Simulation summary

Ag₂Cu₂Al in R3m, #160 (+1.6% biaxial strain in the (0001) plane) was studied in PBEsol, where its cell volume per atom equals 14.7 Å³/atom.
Ta₂WN₃ in P-62m, #189 was studied in r2SCAN, where its cell volume per atom equals 11.2 Å³/atom.
SnGeO4 in I41/a was studied in PET-MAD-S 1.6 (machine-learned potential), where its cell volume per atom equals 10.4 Å³/atom.
Ba₂TiSnO₆ in P4/mmm, #123 (-1% biaxial strain in the (001) plane) was studied in PBE, where its cell volume per atom equals 13.7 Å³/atom.